Simulation summary

Calculations on the band of the symmetric C-H stretch of CH3 bonded to Si (one mode per cell) at the reacting site after the step SiH3CH3(g) → SiH2CH3* + H* (at two bonded surface atoms (bare Si and bare Si)) on otherwise H-passivated (110) surface of Si (1.3 nm² surface cell) with rev-vdW-DF2 (remark: not checked against measurements; the product may have lower forms) yield an infrared intensity (per cell, field normal to the surface) of 2.2 km/mol. With r²SCAN+rVV10, we obtain for the band of the N-C stretch of CH3 bonded to N (mixed with the skeletal bend at Hf bonded to three N and two O; N-C stretch of CH2 bonded to C and N; one mode per cell) at the reacting site after the step O-H* + Hf(NEtMe)4 → O-Hf(NEtMe)3* + HNEtMe on α-cristobalite SiO2(101) with 4.9 single silanols per nm² (1.6 nm² cell) (remark: not checked against measurements; the product may have lower forms) an infrared intensity (per cell, field normal to the surface) of 13 km/mol. With DFT-PBEsol, we obtain for the band of the antisymmetric Mo-O stretch of O bonded to two Al and Mo (mixed with the bend of OH bonded to two Al; skeletal bend at Al bonded to six O; one mode per cell) at the reacting site after the step O-H* + O-MoF5* → (O)2MoF4* + HF (earlier: MoF6 binds at O-H and loses F as HF) on α-Al2O3(0001) (hydroxylated, bridging OH: 15.3 nm⁻²) (1.4 nm² surface cell) (remark: not checked against measurements; the product may have lower forms; less sure, as it couples to atoms that were held; rough, from few k-points) an infrared intensity (per cell, summed over both in-plane directions) of 1600 km/mol. Calculations on the band of the symmetric C-H stretch of CH3 bonded to N (5 modes per cell) at the reacting site after the step N-H* + Hf(NMe2)4 → N-Hf(NMe2)3* + HNMe2 on saturated AlN(10-10) with one Al–NH2 bond per topmost Al and one N–H bond per topmost N (0.9 nm² surface cell) with rev-vdW-DF2 (remark: not checked against measurements; the product may have lower forms) yield an infrared intensity (per cell, field normal to the surface) of 72 km/mol. Calculations on the band of the torsion of OH bonded to Si (mixed with the bend of NH bonded to two Si; 3 modes per cell) on β-Si3N4(0001) (OH: 6.0 nm⁻², NH: 6.0 nm⁻²) (1.5 nm² surface cell) with rev-vdW-DF2 (remark: not checked against measurements; less sure, as it couples to atoms that were held) yield an infrared intensity (per cell, field normal to the surface) of 220 km/mol. With rev-vdW-DF2, we obtain for the band of the bend of OH bonded to two Hf (the 5th highest in wavenumber of 5 such; one mode per cell) at the reacting site after the step O-H* + HfI4 → O-HfI3* + HI on hydroxylated monoclinic HfO2(-111) with terminal and bridging OH densities of 2.3 and 2.3 nm⁻² respectively (1.3 nm² surface cell) (remark: not checked against measurements; the product may have lower forms) an infrared intensity (per cell, field normal to the surface) of 2.2 km/mol. Calculations on the band of the Al-Cl stretch of Cl bonded to Al (one mode per cell) at the reacting site after the step AlCl3 → AlCl2* + Cl* on adsorbate-free Ru(0001) (1.0 nm² surface cell) with r²SCAN+rVV10 (remark: not checked against measurements; the product may have lower forms) yield an infrared intensity (per cell, field normal to the surface) of 56 km/mol.